Calculated properties

[RPBE//rev-vdW-DF2] CCHCHCHCHCC* dissociation to CCCHCHCHCC* + H* at the (110) surface of molybdenum (remark: not checked against measurements): reaction energy at infinite separation of the adsorbed species = -0.16 eV
[r2SCAN+rVV10//rev-vdW-DF2] RuO(CH2CHCHCH2)* dissociation to Ru(CH2CHCHCH2)* + O* at the (10-11) surface of ruthenium (remark: this method puts whole depositions too far uphill): reaction energy at infinite separation of the adsorbed species = -0.22 eV
[RPBE//rev-vdW-DF2] reaction Rh(Cp)* → Rh(cyclo[CCHCHCHCH])* + H* on Rh(211) (remark: this method puts whole depositions too far uphill): reaction energy at infinite separation of the adsorbed species = 0.36 eV
[optB88-vdW//r2SCAN+rVV10] a-SiO2 (4.1 OH/nm²), reaction [C4H7O2]* + MoCl5 → Cl* + [C4H7O2]MoCl4 at a full inhibitor layer of butanoic acid (bound by nPrCOOH + OH* → C4H7O2* + H2O; 3.4 per nm²), cell footprint 1.45 nm² (remark: not checked against measurements; one patch of a glass that a learned potential made; the separated products may be too high; the slab has a lower form): reaction energy to the fully separated products, referenced to the separated reactants = 0.29 eV